Compound	Space group	Case	Functional	Remark	Result
(010) facet of YF3	-	reaction YH2* + F* + H2(g) → YH3* + HF(g) at a top Y atom (originally bonded to 8 F), lateral cell area of 1.66 nm²	rev-vdW-DF2//r2SCAN+rVV10	not checked against measurements	reaction energy for uptake of the ligand 2.36 eV
the gas-phase reaction MoH2Cp2 + cyclo[OSiH2OSiH2OSiH2OSiH2] → MoH(OSiH2OSiH2OSiH2OSiH3)Cp2	-	second reactant: a molecular model of a siloxane ring of four Si; surface modeled: silica	ωB97M-V//ωB97X-D3(BJ)	not checked against measurements	enthalpy change of the reaction at 298 K 89.6 kJ mol⁻¹; Gibbs free energy change for the reaction at 100 °C and 1 bar 156.5 kJ mol⁻¹; Gibbs free energy change for the reaction at 200 °C and 1 bar 174.9 kJ mol⁻¹; Gibbs free energy change for the reaction at 300 °C and 1 bar 193.2 kJ mol⁻¹; Gibbs free energy change for the reaction at 400 °C and 1 bar 211.4 kJ mol⁻¹
Cd substitutional at the Sn site of freestanding single-layer 1T-SnS2	-	-	r2SCAN+rVV10+SOC	such values missed their lab check	(0/1+) defect level above the top of the valence band 0.45 eV; (0/1+) defect level below the bottom of the conduction band 1.51 eV; ε(+1/0) vs. vacuum -6.66 eV; (2-/0) defect level above the top of the valence band 1.38 eV; (2-/0) defect level below the bottom of the conduction band 0.58 eV; ε(0/-2) vs. vacuum -5.73 eV
cubic diamond (C)	-	Fe interstitial (Fe_i), charge state 0, 2 unpaired spins	PBEsol (partly with r2SCAN force constants) + T-matrix and Boltzmann transport	the same calculation in r2SCAN missed its lab check; leaves out scattering by the defect's spin or reorientation; rough, as it's largely extrapolated to long waves; from a small supercell, whose images affect the defect strongly	phonon thermal conductivity at 300 K and a defect density of 1 × 10²¹ cm⁻³ 126 W/(m·K)
diffusion of the interstitial H along the coincidence interface of Al3Sc(111) with Ti-terminated TiN(111)	-	matched at 1:4 surface cells, rotated by 0°, TiN strained by -3.4% and -3.4%	DFT (PBEsol)	the same calculation in r2SCAN missed its lab check; an idealized interface	migration activation energy E_a,m parallel to [10-1] 1.14 eV; migration activation energy E_a,m parallel to [-12-1] 1.14 eV; excess migration barrier over bulk for the easiest direction 0.94 eV; migration barrier in the easiest direction minus the bulk's, plus the segregation energy -0.37 eV
a-SiO2 with an OH site density of 4.1 sites/nm²	-	diethylzinc adsorbed on a full inhibitor layer of (dimethylamino)trimethylsilane (bound by SiMe3(NMe2) + H* → SiC3H9* + C2H7N; 2.8 per nm²), lateral cell area: 1.45 nm²	transition-state theory on r2SCAN+rVV10	not checked against measurements; one patch of a glass that a learned potential made; the slab has a lower form; with estimated vibrations	Arrhenius desorption activation energy of the intact molecule at 250 °C 0.46 eV; log10 of the desorption prefactor of the molecularly adsorbed species in s⁻¹ at 250 °C 17.0; log10 of the molecular desorption rate constant in s⁻¹ at 150 °C 11.4; log10 of the molecular desorption rate constant in s⁻¹ at 250 °C 12.5
amorphous InGaZnO_x (In/Ga/Zn molar ratio 1/3/2)	-	O atom (of a hydroxyl; neighbours Ga at 1.84 Å (which has 4 O), In at 2.17 Å (6 O); H at 0.997 Å; 1.0 Å from the defect) at interstitial H (charge +1; as a hydroxyl; nearest metals Zn at 2.4 Å, Ga at 2.4 Å, In at 2.7 Å, Zn at 3.1 Å and In at 3.1 Å)	r2SCAN with half a core hole	such values missed their lab check; a learned potential made the glass	oxygen K-edge absorption threshold shift ΔE relative to the same atom in the absence of the defect 1.79 eV; O K-edge XAS spectral centroid relative to that of the same atom in the absence of the defect 1.52 eV
aqueous cleavage of the Si-Si bond of Si(SiH3)(NH2)(OH)-SiH3 (a cluster model of silicon with nitrogen) by OH⁻	-	plus 3 explicit H2O, etchant conc. 1 M, proceeding associatively	ωB97M-V/C-PCM//B3LYP-D4	this method missed its lab check	free energy of the product complex with respect to the isolated reactants at 25 °C -109.3 kJ mol⁻¹
Mo(110) bearing 3.6 terrace Cl per nm²	-	etch step *MoCl3 + *Cl → MoCl4(g) (the Mo is an adatom, and takes Cl from the terrace), lateral cell area of 1.12 nm²	RPBE//r2SCAN+rVV10	not checked against measurements	E(adsorbed product, lowest form found) − E(reactant state) -0.27 eV
wurtzite GaN with Gd on 8.33% of the cation sites	-	(0001) film at +3% biaxial strain, one quasi-random Ga44Gd4N48 cell, uniform polarization reversal through the layered hexagonal structure	DFT (PBEsol)	-	P_s along c (ΔP/2) 115.2 μC/cm2
amorphous In-Ga-O with In:Ga = 3:1	-	O atom (bonded to 2 In and 2 Ga; 2.97 Å from the defect) at an O vacancy holding two H (charge 0; as two H on metals; the missing O was bonded to 1 In and 2 Ga; nearest metals Ga at 1.8 Å, In at 2.2 Å, Ga at 2.5 Å, Ga at 2.9 Å and Ga at 3.5 Å)	LAK on r2SCAN geometries	such values missed their lab check; a learned potential made the glass	¹⁷O quadrupole coupling C_Q (eQV_zz/h) 4.28 MHz
reaction Ta((CH3)3CN)(CH3NCH2)(N(CH3)2)2* → Ta((CH3)3CN)(N(CH3)2)2* + CH3NCH2* on N-terminated ε-TaN(10-11)	-	-	rev-vdW-DF2	this method puts whole depositions too far uphill	reaction energy at infinite separation of the adsorbed species -2.18 eV
Si	Fd-3m	Al_i at the core of the vacancy-type Frank partial dislocation, Burgers vector 1/3⟨111⟩, line along ⟨110⟩, fault plane (111), core structure: 5/7 ring, with every atom fourfold, one defect per 15.4 Å of line	HSE06 on r2SCAN geometries	the same calculation in r2SCAN missed its lab check	dislocation binding energy with the Fermi level at the middle of the band gap, positive if attractive, defect charge +1 in the bulk and 0 at the dislocation core 1.58 eV; segregation energy to the dislocation for charge state +1, sign chosen so that positive means attraction 1.48 eV
Cu	Fm-3m	manganese at a substitutional copper site at the extrinsic stacking fault on the (111) plane	r2SCAN meta-GGA	-	net atomic charge of Mn from Bader analysis, site nearest the fault plane 0.70 e; nearest-neighbour distance of Mn at the site closest to the fault plane 2.555 Å; Bader charge of Mn far from the fault 0.70 e; shortest interatomic distance to Mn at a site far from the fault 2.554 Å; relaxation volume at a bulk-like site far from the fault plane 3.5 Å3
the reaction Al(C2H5)3* → Al(C2H5)2* + C2H5* on Al/Ni-terminated NiAl(110) precovered with 1.8 (Cp) per nm²	-	1.64 nm² cell	harmonic transition-state theory on RPBE//rev-vdW-DF2	only an estimate, as no saddle converged; may be too fast, as any rise to the separated fragments isn't counted; the reactant is unbound in this method, so this means little	lg(k_fwd/s⁻¹) at 200 °C 12.1; lg(k_fwd/s⁻¹) at 300 °C 12.2; lg(k_fwd/s⁻¹) at 400 °C 12.3
clean α-Al2O3(0001) slab	-	Cl atom (bonded to Si; one of 2 alike) of intact adsorbed SiHCl3, adsorption density 0.73 nm⁻²	r2SCAN ΔSCF on r2SCAN+rVV10 geometries	not checked against measurements; at best metastable, as a reacted form is lower; a bond of the surface opens	ΔBE(Cl 2p3/2) vs. Cl bonded to Si in SiHCl3(g) -1.52 eV; initial-state contribution to the Cl 2p3/2 core-level shift relative to Cl bonded to Si in gas-phase SiHCl3 -0.47 eV; final-state relaxation contribution to the Cl 2p3/2 chemical shift from chlorine bonded to silicon in the free SiHCl3 molecule -1.05 eV
CH2NH2* dissociation to CH2NH* + H* at the (0001) surface of ruthenium	-	-	rev-vdW-DF2	-	N-H separation at the saddle point for the dissociating bond 1.41 Å; rigid-slab imaginary frequency at the first-order saddle point, given as a positive number 1175 cm^-1; net adsorbate charge at the transition state from Bader analysis -0.32 e; ΔZPE‡ (forward) -0.16 eV
a-InGaZnO4 with an OH site density of 6.9 sites/nm²	-	reaction O-H* + HfCl4 → O-HfCl3* + HCl at a full inhibitor layer of (dimethylamino)trimethylsilane (bound by SiMe3(NMe2) + H* → SiC3H9* + C2H7N; 3.4 per nm²), less one molecule per cell,, 1.16 nm² supercell, gas pressure 10 Pa	transition-state theory on r2SCAN+rVV10	not checked against measurements; from a constrained structure, not a true saddle; one patch of a glass that a learned potential made; the rate leaves out the wait in a deeper state, so may be far too fast; the slab has a lower form; the top may be a constrained point on the way into the layer; with estimated vibrations	log10 of the frequency factor for reaction of the adsorbed molecule in s⁻¹ at 250 °C 12.1; log10 k_fwd (k_fwd in s⁻¹, adsorbed reactant) at 250 °C 9.2
gaseous HfMeCl3⁺	-	doublet, cation of: trichloro(methyl)hafnium	ωB97X-D3(BJ)	-	Hirshfeld charge on Hf 0.82 e; methyl ligand charge (Hirshfeld) 0.37 e; partial charge per Cl atom (Hirshfeld) -0.06 e; Hirshfeld N_α − N_β for the Hf atom 0.21; Hirshfeld spin population on the methyl ligand 0.78; integrated spin density on each Cl atom (Hirshfeld partitioning) 0.00
dissociative attachment process e + MoHF4 → H + MoF4⁻ in the gas phase	-	-	ωB97M-V//ωB97X-D3(BJ)	not checked against measurements	thermodynamic threshold (T = 0 K) -0.71 eV
O loss from CO2* to give CO* and O* on the Si-terminated (112) facet of tetragonal-phase MoSi2 already covered by 12.1 O adatoms per nm²	-	simulation cell of 1.24 nm² in the surface plane	harmonic transition-state theory on rev-vdW-DF2	this method missed its lab check on clean surfaces' barriers; the surface itself rearranges; the layer has a lower arrangement that the search missed; the barrier may be too high, as the path starts above the reactants' lowest state; the layer rearranges into a higher form than its reference, and a lower one may exist; may include a further rebuilding of the surface	lg(k_fwd/s⁻¹) at 200 °C 1.7; lg(k_fwd/s⁻¹) at 300 °C 3.7; lg(k_fwd/s⁻¹) at 400 °C 5.1
gaseous La(SH)	-	name: (sulfanyl)lanthanum	B2GP-PLYP-D3(BJ)//ωB97X-D3(BJ)	not checked against measurements; not a one-electron transition, so may not be a spectrum's first strong band	IP_vert 5.63 eV
wurtzite ZnO	P63mc	interstitial N, charge +3	r2SCAN meta-GGA	such values missed their lab check; metastable, as the same atoms form a lower defect	mean initial-state O 1s binding energy shift of 2 atoms at 1.3 Å from the defect centre, relative to the pristine crystal 4.19 eV; initial-state ΔBE(O 1s) vs. defect-free crystal (single atom at r = 2.5 Å from defect center) 1.35 eV; initial-state ΔBE(O 1s) vs. defect-free crystal (single atom at r = 2.6 Å from defect center) 1.32 eV; mean initial-state O 1s binding energy shift of 2 atoms at 3.0 Å from the defect centre, relative to the pristine crystal 1.12 eV; initial-state ΔBE(O 1s) vs. defect-free crystal (single atom at r = 3.4 Å from defect center) 1.41 eV; initial-state ΔBE(O 1s) vs. defect-free crystal (single atom at r = 3.7 Å from defect center) 1.35 eV
atomic O adsorbed on TiN(111), with a full layer of O in the places of the next N, and H on one O in three	-	1.08/nm² coverage	r2SCAN+rVV10	not checked against measurements; an idealized termination; a bond of the surface opens	E_ad (negative values indicate attraction to the surface) -6.28 eV; adsorption energy with respect to 1/2 O2(g) -3.45 eV
gaseous InMe(dmp)	-	name: (3-dimethylaminopropyl)(methyl)indium	ωB97M-V//ωB97X-D3(BJ)	-	In 5p character of the excess-electron orbital in the relaxed anion 39 %; In 5s character of the excess-electron orbital in the relaxed anion 30 %; C 2p character of the excess-electron orbital in the relaxed anion 19 %; H 1s character of the excess-electron orbital in the relaxed anion 4 %; C 2s character of the excess-electron orbital in the relaxed anion 4 %; residual weight of the relaxed anion's extra-electron orbital after projecting out the occupied free-atom shells 5 %
ligand exchange reaction [Zn(H2O)6]²⁺ + NH2OH → [Zn(NH2OH)(H2O)5]²⁺ + H2O in water	-	ligand, in any protonation state: hydroxylamine	r2SCAN-D4/SMD//B3LYP-D4 with no outer waters	the same calculation in ωB97M-V/SMD missed its lab check; the method's mean absolute error on like measurements is 8.8 log units; a structure keeps a stray imaginary mode	log10 of the complex formation constant at 25 °C 1.4
B-Ta2O5	-	Mo interstitial (Mo_i)	HSE06 hybrid DFT	a lower state may be missing; this method missed its lab check on levels	ZPL of the conduction-band-to-defect transition (initial charge state +5) 2.51 eV; d_FC (electron capture, initial charge state +5) 1.06 eV; average phonon energy for electron capture in charge state +5 78 meV; Huang–Rhys factor S (lower bound, electron capture, q = +5) 13.6; classical barrier for electron capture by multiphonon emission at a center of charge +5 0.50 eV; E_em (radiative e⁻ capture, initial charge +5) 1.45 eV
Ti(cyclo[CCHCHCHCH])(CH3)2Cp adsorbed on Si-terminated C49-TiSi2(021) (axes a < c < b)	-	-	rev-vdW-DF2	-	net atoms-in-molecules (AIM) charge of the adsorbate -0.76 e; ΔWF on adsorption, 1.9 nm² per adsorbate -0.40 eV; highest-frequency harmonic mode of the adsorbate 3157 cm^-1
gaseous IrH(PF3)3	-	name: hydridotris(trifluorophosphine)iridium	ωB97M-V without VV10//ωB97X-D3(BJ)	not checked against measurements	isotropic static electronic polarizability 16.4 Å3
the gas-phase dissociative ionization e⁻ + MoCl5(SMe2) → MoCl5⁺ + Me2S + 2 e⁻	-	-	PBE0-D3(BJ)//ωB97X-D3(BJ)	not checked against measurements	thermodynamic threshold (T = 0 K) 10.08 eV
a-HfO2 with an OH site density of 6.7 sites/nm²	-	reaction O-H* + HfCp2Me2 → O-Hf(C5H5)2Me* + CH4 (HfCp2Me2 = bis(cyclopentadienyl)dimethylhafnium) at a full inhibitor layer of (dimethylamino)trimethylsilane (bound by SiMe3(NMe2) + H* → SiC3H9* + C2H7N; 2.5 per nm²), less one molecule per cell,, 1.19 nm² supercell, gas pressure 10 Pa	transition-state theory on r2SCAN+rVV10	not checked against measurements; one patch of a glass that a learned potential made; with estimated vibrations	Arrhenius activation energy for reaction from the adsorbed state (250 °C) 1.14 eV; log10 of the frequency factor for reaction of the adsorbed molecule in s⁻¹ at 250 °C 11.2; log10 k_fwd (k_fwd in s⁻¹, adsorbed reactant) at 250 °C 0.2; base-10 logarithm of the reverse rate coefficient in s⁻¹ at 250 °C -7.7; log10 of the reaction probability per surface collision at 250 °C -8.6
CH2C(CH)OH on Ir(111)	-	-	optB88-vdW//rev-vdW-DF2	the same calculation in rev-vdW-DF2 missed its lab check	formation energy (gas-phase references: CH4, H2O, H2) 2.56 eV